When an intermediate formed when GeH<sub>4</sub> oxidatively adds to Ru(CO)<sub>3</sub> in the gas phase to afford RuH(GeH<sub>3</sub>)(CO)<sub>3</sub> (singlet, with both the old and the new bonds) is calculated with ωB97X-V, the bond length d_Ru–H of the additional bond between the two reacting species is 1.90 Å, the Mayer bond order of the additional Ru–H bond between the two reactants is 0.27 and the sum of Hirshfeld charges on the atoms of the first reactant is -0.11 e.
We ran ωB97X-D3(BJ) on gas-phase ligand exchange between RuH<sub>3</sub>F<sub>2</sub> and SiH<sub>4</sub> to form RuH<sub>4</sub>F and SiH<sub>3</sub>F and found that its Ru–H internuclear separation for the new bond in the first-listed product is 1.55 Å, its Mayer bond order of the new Ru-H bond in the first product is 0.90, its Ru Hirshfeld charge (first product) is 0.44 e, its r(Si–F) for the bond formed in the second product is 1.61 Å, its Si–F Mayer bond order in the second product (new bond) is 1.06 and its net charge on Si in the second product from Hirshfeld population analysis is 0.43 e.